First-principles data

crystal, space group, case, method, result
La2Ni4P3, I-4m2, "(100) slab, d_slab = 3.9 Å", r2SCAN meta-GGA, density of states within about 0.2 eV of the Fermi level 0.959 states/eV per atom
Ni2BiSbP2, P2_1, -, MS-PBEl, calculated band gap 0.00 eV